First-principles data

Within DFT (PBEsol), KLiMgO2 (C2/m, #12) is found to have a V/N of 12.9 Å³/atom. Within r2SCAN+D3(BJ), 1T-VS2 (P-3m1) (+2.4% uniaxial strain along [11-20]) is found to have a net spin moment of 0.33 Bohr magnetons per atom. Within DFT (r2SCAN), YNiGe2 (Amm2) is found to have a density of states within about 0.2 eV of the Fermi energy of 0.459 states/eV per atom and a mean Fermi velocity ⟨vF⟩ of 3.724 10⁵ m/s. Within DFT (r2SCAN), CoNiCuAl2 (P3m1, #156) (shear strain of +1.5% between the [0001] and [1-100] directions) is found to have a ⟨dNN⟩ of 2.377 Å, a shortest Ni–X distance (X in the first shell) of 2.319 Å and a d_max from Ni to its first coordination shell of 2.626 Å.